Simulation summary

Within HSE06 on r2SCAN geometries, an O atom (bonded to 1 In, 1 Ga and 1 Zn; 3.74 Å from the defect) at interstitial H (charge +1; as a hydroxyl; nearest metals Zn at 2.3 Å, Zn at 2.4 Å, Ga at 2.4 Å, Ga at 2.5 Å and In at 3.0 Å) in a-InGaZnO (In:Ga:Zn = 2:3:1) (remark: such values missed their lab check; a learned potential made the glass) is found to have a quadrupole coupling C_Q of ¹⁷O of 5.57 MHz.
Sulfur at the oxygen position neighboring indium at the hafnium position in m-HfO2 (charge 0, spin 1/2, on the O site with 3 Hf at a mean 2.08 Å, about C1 symmetry, nucleus: S with 1 In at 2.36 Å, 2 O at 2.36 to 2.62 Å and 3 Hf at 2.46 to 2.84 Å, part of the defect and with the most spin) was studied in DD-PBE0 on HSE06 geometries (remark: this charge is never the stable one), where its quadrupole coupling eQVzz/h of ³³S equals -28.8 MHz and its net spin on the atom (in its Voronoi cell) equals 0.472 electrons.